O6PdPt2Zn [Cmmm, orthorhombic] was studied in r²SCAN, where its average on-site IFC (Zn) equals 83 N/m, its average on-site IFC (Pd) equals 417 N/m, its average on-site IFC (Pt) equals 663 N/m and its average on-site IFC (O) equals 282 N/m.
F4InLi [Pbcn, orthorhombic] was studied in r²SCAN, where its average on-site IFC (Li) equals 62 N/m, its average on-site IFC (In) equals 333 N/m and its average on-site IFC (F) equals 118 N/m.
Within r²SCAN, Y6NiSi2S14 [P3] is found to have an average on-site IFC (Y) of 119 N/m, an average on-site IFC (Ni) of 80 N/m, an average on-site IFC (Si) of 316 N/m and an average on-site IFC (S) of 137 N/m.
Within r²SCAN, HKO3Se [P-1, triclinic] is found to have an average on-site IFC (K) of 36 N/m, an average on-site IFC (H) of 218 N/m, an average on-site IFC (Se) of 579 N/m and an average on-site IFC (O) of 267 N/m.
Ca2TiMoO6 [P-1] was studied in r²SCAN+U, where its average on-site IFC (Ca) equals 117 N/m, its average on-site IFC (Ti) equals 308 N/m, its average on-site IFC (Mo) equals 452 N/m and its average on-site IFC (O) equals 186 N/m.
AuCsS [Cmcm, orthorhombic] was studied in r²SCAN+rVV10, where its average on-site IFC (Cs) equals 32 N/m, its average on-site IFC (Au) equals 127 N/m and its average on-site IFC (S) equals 134 N/m.
Bi2K8Se [Immm, orthorhombic] was studied in r²SCAN+rVV10, where its average on-site IFC (K) equals 23 N/m, its average on-site IFC (Bi) equals 39 N/m and its average on-site IFC (Se) equals 34 N/m.
Ba2O6RhZn [Fm-3m, cubic] was studied in r²SCAN, where its average on-site IFC (Ba) equals 106 N/m, its average on-site IFC (Zn) equals 101 N/m, its average on-site IFC (Rh) equals 548 N/m and its average on-site IFC (O) equals 142 N/m.